With optPBE-vdW, we obtain for CrPt12Sn3 (P4/mmm) a density of electronic states g(E) within roughly 0.4 eV on either side of the Fermi level of 0.656 states/eV per atom, a spin polarization P close to the Fermi level of 40.21 % and a largest atomic spin magnetic moment of 2.766 μB.
Calculations on monoclinic Al2In4NSb5 (Pm) with GGA-PBEsol yield a density of electronic states g(E) within roughly 0.4 eV on either side of the Fermi level of 0.178 states/eV per atom.
With GGA-PBEsol, we obtain for trigonal V2SnHf2Se10 (P-3m1) a density of electronic states g(E) within roughly 0.4 eV on either side of the Fermi level of 0.411 states/eV per atom, a spin polarization P close to the Fermi level of 68.28 % and a largest atomic spin magnetic moment of 1.637 μB.
With BLYP, we obtain for monoclinic Al5NbTi6 (P2/m) (external pressure of 8 GPa) a density of electronic states g(E) within roughly 0.4 eV on either side of the Fermi level of 0.804 states/eV per atom.
Calculations on tetragonal Ni2SrBa3As2O12 (P-4m2) with AM05 yield a density of electronic states g(E) within roughly 0.4 eV on either side of the Fermi level of 0.741 states/eV per atom.
Calculations on orthorhombic Ni8Fe3Mn (Fmmm) with GGA-PBEsol yield a density of electronic states g(E) within roughly 0.4 eV on either side of the Fermi level of 1.034 states/eV per atom, a spin polarization P close to the Fermi level of -27.00 %, a Hill-averaged shear modulus G_H of 99.01 GPa, an isotropic Young's modulus in the Voigt–Reuss–Hill (VRH) scheme of 255.4 GPa, a largest atomic spin magnetic moment of 2.860 μB and a ν_H of 0.290.
With HSE, we obtain for orthorhombic Ir3Ru2NiBa3As6 (F222) (+1.2% (100) biaxial strain) a density of electronic states g(E) within roughly 0.4 eV on either side of the Fermi level of 0.449 states/eV per atom, a strain energy of 3.106 meV/atom and a mean biaxial stress (tension positive) of 1.871 GPa.
With r²SCAN, we obtain for trigonal Fe2RuSr3O9 (P-3m1) (+1% (11-20) biaxial strain) a density of electronic states g(E) within roughly 0.4 eV on either side of the Fermi level of 0.183 states/eV per atom, a spin polarization P close to the Fermi level of 15.78 %, a largest atomic spin magnetic moment of 3.655 μB, a strain energy of 1.789 meV/atom and a mean biaxial stress (tension positive) of 2.839 GPa.
Calculations on monoclinic Lu6O3N2 (C2/m) (+1.5% (100) biaxial strain) with HSE yield a density of electronic states g(E) within roughly 0.4 eV on either side of the Fermi level of 0.293 states/eV per atom.
With r²SCAN+SOC, we obtain for tetragonal W12AlNb2 (I4/m) a density of electronic states g(E) within roughly 0.4 eV on either side of the Fermi level of 0.511 states/eV per atom.
Calculations on Pd2AuMg (P42/mmc) (+0.5% uniaxial strain along [110]) with GGA-PBEsol yield a density of electronic states g(E) within roughly 0.4 eV on either side of the Fermi level of 0.303 states/eV per atom, a strain energy of 0.084 meV/atom and a uniaxial tensile stress (negative in compression) of 0.655 GPa.
With PBEsol+SOC, we obtain for Nb6ON5 (I4/mmm) a density of electronic states g(E) within roughly 0.4 eV on either side of the Fermi level of 0.577 states/eV per atom.
Calculations on orthorhombic Ni3PdRu2GeSi2 (Amm2) (Amm2 site ordering, fraction of unlike pairs = 33%) with GGA-PBEsol yield a density of electronic states g(E) within roughly 0.4 eV on either side of the Fermi level of 0.549 states/eV per atom and an energy relative to the Amm2 ordering with 67% unlike pairs of -15.73 meV/atom.
With GGA-PBEsol, we obtain for NbWC2 (Pmm2) a density of electronic states g(E) within roughly 0.4 eV on either side of the Fermi level of 0.520 states/eV per atom.
With vdW-DF-cx, we obtain for trigonal TiZrC2 (P-3m1) a density of electronic states g(E) within roughly 0.4 eV on either side of the Fermi level of 0.171 states/eV per atom.
Calculations on monoclinic Ir7CoRu4 (C2) (uniaxial strain ε = -1.2% along [010]) with r²SCAN+rVV10+SOC yield a density of electronic states g(E) within roughly 0.4 eV on either side of the Fermi level of 0.940 states/eV per atom.